surface reaction CH3OH_ads → CH2OH_ads + H_ads on Ru(0001) with 11.8 × 10¹⁴ cm⁻² of preadsorbed O, slab cell with a surface area of 1.02 nm² / r²SCAN+rVV10//rev-vdW-DF2 (remark: not checked against measurements) / ΔEr (each adsorbed species calculated separately): 0.73 eV